| Crystal | Space group | System | Method | Remark | Result |
|---|---|---|---|---|---|
| indium gallium oxide (amorphous, 1 In per 2 Ga) | - | O atom (bonded to 3 Ga; 2.74 Å from the defect) at an O vacancy holding one H (charge -1; as H on metal; the missing O was bonded to 1 In and 2 Ga; nearest metals Ga at 1.8 Å, In at 2.1 Å, Ga at 2.4 Å, In at 3.0 Å and Ga at 3.6 Å) | r2SCAN | not checked against measurements; a learned potential made the glass; it may ionize in a larger cell; metals trap two of the electrons, and in HSE06 such forms are almost never as stable as charge +1; without the cell's charged background, about 0.2 eV higher per unit of positive charge; with the core hole its sign may differ | O 1s binding energy shift in the initial-state approximation, relative to the O mean in the pristine film -0.25 eV; initial-state chemical shift of the O 1s XPS binding energy from the same atom's defect-free value -0.11 eV |
| initially bare Si(100), with buckled dimers (p(2×2)), after adding 13.5 F per nm² | - | one impact of a neutral 15 eV Ar atom, incident along the normal, aimed at a point 0.1 Å from the highest atom, which is F, on a line that passes 0.10 Å from F 1.0 Å above the top and 1.01 Å from Si 0.2 Å below the top, slab at 0 K | r2SCAN molecular dynamics | not checked against measurements; one trajectory, not a mean | N_broken, slab bonds still broken between remaining atoms after relaxing 1; number of bonds created between the surviving slab atoms after relaxation 1 |
| reaction TiCpCl3* → Ti(cyclo[CCHCHCHCH])Cl3* + H* on Si-terminated C54-TiSi2(111) precovered with 17.6 Ti per nm² | - | surface cell area 1.36 nm² | harmonic transition-state theory on RPBE//rev-vdW-DF2 | only an estimate, as no saddle converged; may be too fast, as any rise to the separated fragments isn't counted; further bonds break past the saddle | log10 of the reaction probability per incident gas molecule at 300 °C 0.0 |
| the gas-phase ligand exchange Ru(CH2CHCH2)2(cod) + SiH3N(CH3)2 → Ru(CH2CHCH2)(N(CH3)2)(cod) + SiH3CH2CHCH2 | - | cod: 1,5-cyclooctadiene | r2SCAN-D4//ωB97X-D3(BJ) | not checked against measurements; part of the path wasn't followed, so the barrier may be higher | enthalpy of activation at 298 K measured from the separated reactants along the singlet path 184.4 kJ mol⁻¹ |
| HZO | No. 7 | pair made of a lanthanum-for-zirconium substitution and a strontium-for-hafnium substitution, polar orthorhombic phase, Hf and Zr in alternate (001) planes, charge 0, spin 1/2, about C1 symmetry, nucleus: Hf with 7 O at 2.06 to 2.23 Å, 3.19 Å from the atom with the most spin | r2SCAN on HSE06 geometries | the defect's images may have set the spin's place; the isotropic part lacks core polarization | ¹⁷⁷Hf Fermi contact hyperfine interaction -10.0 MHz; ¹⁷⁷Hf anisotropic hyperfine parameter b (A∥ = a + 2b) -0.38 MHz |
| Si–O bond cleavage in Si(OH)2F-OH by H3PO4 with H3O⁺ in aqueous solution | - | 1 M pre-complexed etchant, +3 explicit H2O, associative route | LC-ωPBE-D3(BJ)/SMD//B3LYP-D4 | this method missed its lab check | maximum Gibbs energy rise from the reactants or any minimum to a later transition state at 25 °C 49.4 kJ mol⁻¹; per-bond log10 TST rate (rate in s⁻¹) for 1 M preassociated etchant at T = 25 °C 4.1 |
| monoclinic hafnia | No. 14 | pair made of a nitrogen-for-oxygen substitution and a tantalum-for-hafnium substitution, O site in a shell of 4 Hf, mean radius 2.20 Å, charge states +1 and 0 with net moments of 1 μB and 0 μB respectively, the +1 state being metastable | HISS | one charge is never the lowest (negative U) | ΔQ (+1/0) 3.31 amu^½ Å; largest shift in atomic position between the relaxed +1 and 0 charge states 0.16 Å |
| a-InGaZnO4 cooled at a rate of 270 × 10¹² K/s | - | O atom (neighbours Zn at 1.93 Å (which has 4 O), Zn at 1.94 Å (3 O), Zn at 1.98 Å (4 O), In at 2.34 Å (6 O)), quenched sample no. 6, free of defects, convolved with a 1 eV broadening function, energies calibrated on the observed peak of ZnO | r2SCAN with a full core hole | not checked against measurements; a learned potential made the glass | σ_peak (O K-edge absorption, 1st of 5 peaks) 1.19 Mb; cross section at the 2nd of 5 maxima in the O K-edge NEXAFS 0.85 Mb; O K-edge absorption cross section at the 3rd of 5 peaks 0.46 Mb; O K-edge XAS peak cross-section (peak 4 of 5) 0.49 Mb; O K-edge XAS peak cross-section (peak 5 of 5) 0.48 Mb |
| the aqueous cleavage of the Sc-N bond of ScCl2(H2O)-NHSc(OH)2(H2O) (a cluster model of ScN) by HF2⁻ | - | 3 further explicit waters, etchant at 1 mol/L, a path on which the metal first binds the new group | PBE0-D3(BJ)/SMD//B3LYP-D4 | this method missed its lab check; includes the metal's uptake of water; the metal may hold too few waters; forms with a further bridge, which can be much lower, were left out | Gibbs free energy of the reactant complex relative to the separated reactants at 25 °C -85.1 kJ mol⁻¹; Gibbs free energy change at 25 °C from the separated reactants to transition state 1 (Sc-F bond-forming step) -45.1 kJ mol⁻¹; ΔG for forming the first intermediate, with the bond unbroken and a new non-water ligand on the metal, from the separate reactants at 25 °C -115.0 kJ mol⁻¹; ΔG(separated reactants → transition state 2) for forming the Sc–F bond at 25 °C -79.3 kJ mol⁻¹; Gibbs free energy of the second intermediate (bond intact, new non-water ligand on the metal) relative to the separated reactants at 25 °C -136.2 kJ mol⁻¹; Gibbs energy ΔG of the post-reactive complex relative to the reactants at infinite separation (25 °C) -200.5 kJ mol⁻¹ |
| bare Al(111) substrate | - | ordered monolayer of the amine C12H27N (R-NH2 → RNH2*, R = dodecyl) | r2SCAN+rVV10 on rev-vdW-DF2 geometries | this kind of calculation missed its lab check | surface density that minimises the energy per adsorbed molecule (3.63, 4.15 and 4.84 compared) 3.63 molecules/nm² |
| adsorbate-free Rh(111) | - | band of the antisymmetric C-H stretch of CH3 bonded to C (the 3rd highest in wavenumber of 3 such; one mode per cell) at the reacting site after the step ZnEt2 → ZnEt* + Et*, cell area 1.0 nm² | r2SCAN+rVV10 | such values missed their lab check in r2SCAN+rVV10; the product may have lower forms | harmonic frequency 2955 1/cm; ν_anh (Morse estimate) 2813 1/cm; harmonic wavenumber ν̃ of the deuterated analogue (D instead of H) 2187 1/cm |
| gaseous La(SH)2 | - | name: bis(sulfanyl)lanthanum | binary-encounter-Bethe (BEB) theory on G0W0 levels//ωB97X-D3(BJ) | not checked against measurements | peak electron-impact TICS 16.7 Å²; position of the maximum in the electron ionisation cross-section 54 eV |
| oxidation of the Si-Si bond of cluster-model silicon, SiH3-SiH3, by the HO2⁻ ion in water | - | 2 extra explicit H2O, [etchant] = 1 M, multistep oxidation, not the lowest path found | DLPNO-CCSD(T)/CBS//B3LYP-D4 plus ωB97M-V/SMD solvation | this method missed its lab check | maximum Gibbs energy rise from the reactants or any minimum to a later transition state at 25 °C 50.2 kJ mol⁻¹ |
| the reaction Hf(NH)F4* → Hf(HF)NF3* on Hf/N-terminated HfN(100) | - | - | RPBE//rev-vdW-DF2 | this method puts whole depositions too far uphill | surface reaction energy ΔE, each adsorbate in its own cell 2.72 eV |
| gallium zinc oxide (amorphous, 2 Ga per 1 Zn) | - | O atom (bonded to 2 Ga and 1 Zn; 3.03 Å from the defect) at interstitial H (charge +1; as a hydroxyl; nearest metals Ga at 2.2 Å, Ga at 2.4 Å, Ga at 2.6 Å, Ga at 3.1 Å and Zn at 3.3 Å) | HSE06 on r2SCAN geometries | such values missed their lab check; a learned potential made the glass | NQCC C_Q for ¹⁷O 5.15 MHz |
| O diffusion along the Rh(111)/N-terminated TiN(111) coincidence interface | - | 16:13 lattice match, 13.9° rotation, strains of -0.4% and -0.4% in TiN | PBEsol | the same calculation in r2SCAN missed its lab check; an idealized interface; metastable, as the host can rebuild around the defect | Q = E_f + Em along [-101] (E_f = 0 if no defect must form) 2.05 eV; Q = E_f + Em along [1-21] (E_f = 0 if no defect must form) 2.05 eV; activation energy in the easiest direction minus the bulk value 0.57 eV; activation enthalpy of s·δ·Dgb relative to volume diffusion, lowest-energy direction -0.70 eV |